- bare (111) face of copper, reaction Hf(NMe2)4 → C8H23HfN4* + H* (by C-H scission; Hf(NMe2)4 = tetrakis(dimethylamido)hafnium) at a full inhibitor layer of 1,3-diisopropylimidazol-2-ylidene (bound by IiPr → IiPr*; 1.3 per nm²), less one molecule per cell,, supercell area of 1.48 nm²: rev-vdW-DF2//r²SCAN+rVV10 (remark: not checked against measurements; no path to this product was searched) adsorbed-product state energy with respect to the isolated reactants -0.61 eV
- TiN(100) (clean surface), reaction Ru(acac)2(CO)2 → Ru(acac)(CO)2* + acac* (Ru(acac)2(CO)2 = bis(acetylacetonato)dicarbonylruthenium), cell footprint 1.78 nm², gas pressure set to 10 Pa: transition-state theory on r²SCAN+rVV10 (remark: this method missed its lab check on sticking probabilities; from a constrained structure, not a true saddle; the adsorbed molecule has a nearly broken bond; with estimated vibrations) log10 of the frequency factor for reaction of the adsorbed molecule in s⁻¹ at 250 °C 10.8, base-10 logarithm of the unimolecular rate constant from the adsorbed state in s⁻¹ at 250 °C -25.5
- bare (110) face of tungsten, reaction [C4H9S]* + Hf(MeCp)2Me2 → Me* + [C4H9S]Hf(MeCp)2Me (Hf(MeCp)2Me2 = dimethylbis(methylcyclopentadienyl)hafnium) at a full inhibitor layer of butanethiol (bound by BuSH → C4H9S* + ½ H2; 6.1 per nm²), cell footprint 1.48 nm², gas pressure set to 10 Pa: transition-state theory on optB88-vdW//r²SCAN+rVV10 (remark: not checked against measurements; a structure isn't fully relaxed; an inhibitor lifts off the surface, over an unknown barrier; from a constrained structure, not a true saddle; the final products' energy is unknown; with estimated vibrations) log10 of the net rate per site in s⁻¹ at 150 °C, ignoring competing reactions -51.6, log10 of the net rate per site in s⁻¹ at 250 °C, ignoring competing reactions -42.3, log10 of the net rate per site in s⁻¹ at 350 °C, ignoring competing reactions -36.0
- hydroxylated m-ZrO2(-111) with 4.5 × 10¹⁴ bridging OH/cm², MoCl5 adsorbed on a full inhibitor layer of trimethoxy(propyl)silane (bound by Si(nPr)(OMe)3 + H* → SiC5H13O2* + CH4O; 2.3 per nm²), less one molecule per cell,, supercell area of 1.33 nm²: transition-state theory on r²SCAN+rVV10 (remark: not checked against measurements; with estimated vibrations) activation energy of non-dissociative desorption at 400 °C (Arrhenius) 1.49 eV, log10 of the desorption prefactor of the molecularly adsorbed species in s⁻¹ at 400 °C 17.8, log10 of the rate constant for non-dissociative desorption in s⁻¹ at 250 °C 3.4, log10 of the rate constant for non-dissociative desorption in s⁻¹ at 400 °C 6.6, log10 of the rate constant for non-dissociative desorption in s⁻¹ at 550 °C 8.6
- amorphous HfO2 with 6.7 OH per 100 Å² of surface, reaction O-H* + HfCpCl3 → O-HfCl3* + CpH (HfCpCl3 = trichloro(cyclopentadienyl)hafnium) at a full inhibitor layer of butanethiol (bound by BuSH + OH* → C4H9S* + H2O; 3.3 per nm²), cell footprint 1.19 nm², gas pressure set to 10 Pa: transition-state theory on rev-vdW-DF2//r²SCAN+rVV10 (remark: not checked against measurements; a surface atom is drawn up, over an unknown barrier; an unconfirmed saddle; one patch of a glass that a learned potential made; the separated products may be too high; with estimated vibrations) log10 of the net rate per site in s⁻¹ at 150 °C, ignoring competing reactions -12.7, log10 of the net rate per site in s⁻¹ at 250 °C, ignoring competing reactions -10.6, log10 of the net rate per site in s⁻¹ at 350 °C, ignoring competing reactions -9.2
- bare (0001) face of ruthenium, reaction [C7H8N]* + Ru(tmm)(CO)3 → [C7H8N]Ru(tmm)(CO)2* + CO (Ru(tmm)(CO)3 = tricarbonyl(trimethylenemethane)ruthenium) at a full inhibitor layer of p-toluidine (bound by toluidine → C7H8N* + ½ H2; 1.9 per nm²), cell footprint 1.57 nm², gas pressure set to 10 Pa: transition-state theory on rev-vdW-DF2//r²SCAN+rVV10 (remark: not checked against measurements; an unconfirmed saddle; with estimated vibrations) log10 of the net rate per site in s⁻¹ at 150 °C, ignoring competing reactions -14.4, log10 of the net rate per site in s⁻¹ at 250 °C, ignoring competing reactions -11.9, log10 of the net rate per site in s⁻¹ at 350 °C, ignoring competing reactions -10.1
- amorphous SiO2 with 4.1 OH·nm⁻² following the surface reaction O-H* + Ru(cymene)(chd) → O-Ru(cymene)(chd·H)*, reaction Ru(cymene)(chd·H)* + H2 → Ru(chd·H)(H2)* + cymene (with further changes of bonds), cell footprint 1.45 nm², gas pressure set to 10 Pa: transition-state theory on optB88-vdW//r²SCAN+rVV10 (remark: not checked against measurements; a lower path may exist; one patch of a glass that a learned potential made; other bonds change too; the precursor's own reaction is doubtful; the saddle covers only part of the step; the slab has a lower form; with estimated vibrations) log10 of the reverse rate constant in s⁻¹ at 250 °C 8.0
- Si0.5Ge0.5(100) with OH on the Si end and H on the Ge end of each dimer, placed on alternate sides of the row, HfCl4 adsorbed, supercell area of 1.22 nm²: rev-vdW-DF2//r²SCAN+rVV10 (remark: not checked against measurements; one random arrangement of the alloy) E_ads of the molecule (negative = bound) -1.05 eV
- amorphous Al2O3 with 7.2 OH per 100 Å² of surface, reaction O-H* + GaCl3 → O-GaCl2* + HCl at a full inhibitor layer of aniline (bound by aniline + OH* → C6H6N* + H2O; 4.5 per nm²), less one molecule per cell,, cell footprint 1.11 nm², gas pressure set to 10 Pa: transition-state theory on rev-vdW-DF2//r²SCAN+rVV10 (remark: not checked against measurements; one patch of a glass that a learned potential made; the slab has a lower form; with estimated vibrations) log10 of the net rate per site in s⁻¹ at 150 °C, ignoring competing reactions 0.7, log10 of the net rate per site in s⁻¹ at 250 °C, ignoring competing reactions 0.3, log10 of the net rate per site in s⁻¹ at 350 °C, ignoring competing reactions 0.0
- amorphous WO3 with an OH density of 4.1 nm⁻², as a model of native W oxide, reaction C4H10O3P* + H* → BuPO3H2 at a full inhibitor layer of butylphosphonic acid (bound by BuPO3H2 + OH* → PC4H10O3* + H2O; 1.4 per nm²), supercell area of 1.46 nm²: HSE06-D3(BJ)//r²SCAN+rVV10 (remark: r2SCAN+rVV10 missed its lab check on layers' densities and losses; one patch of a glass that a learned potential made; the reference surface relaxed to a lower form) energy barrier to reaction 0.20 eV, reaction energy with products adsorbed 0.17 eV, reaction energy with products at infinite separation 2.63 eV, product desorption energy 2.46 eV
- amorphous Si3N4 with 4.3 NH2 and 4.3 NH per nm², HfCl4 adsorbed on a full inhibitor layer of octylphosphonic acid (bound by OctPO3H2 + NH2* → PC8H18O3* + NH3; 4.3 per nm²), less one molecule per cell,, 1.16 nm² cell, gas at 10 Pa: transition-state theory on r²SCAN+rVV10 (remark: not checked against measurements; one patch of a glass that a learned potential made; the reference layer relaxed to a lower form; the slab has a lower form; with estimated vibrations) log10(equilibrium coverage) of the molecularly adsorbed species at 250 °C, as a fraction of sites and with reactions neglected -9.9